Computed values

Task: estimate the r2SCAN+U+rVV10 result for MnAmI$_6$ (C2/m, no. 12).
Answer: average QTAIM atomic volume of Mn 13.2 Å3, average QTAIM atomic volume of Am 21.4 Å3 and average QTAIM atomic volume of I 47.2 Å3

Q: What does r2SCAN+rVV10 give for BeSO$_4$·4H$_2$O (I-4c2, no. 120)?
A: The average QTAIM atomic volume of Be is 1.3 Å3, the average QTAIM atomic volume of H is 1.5 Å3, the average QTAIM atomic volume of S is 3.6 Å3 and the average QTAIM atomic volume of O is 18.2 Å3.

Task: estimate the r2SCAN meta-GGA result for V$_2$Cr$_2$Al (R-3m, no. 166).
Answer: average QTAIM atomic volume of V 12.4 Å3, average QTAIM atomic volume of Cr 15.0 Å3 and average QTAIM atomic volume of Al 12.7 Å3

Task: estimate the r2SCAN+rVV10 result for Ba$_6$PTe$_2$I$_3$ (C2/m, no. 12).
Answer: average QTAIM atomic volume of Ba 30.7 Å3, average QTAIM atomic volume of P 44.7 Å3, average QTAIM atomic volume of Te 53.9 Å3 and average QTAIM atomic volume of I 53.5 Å3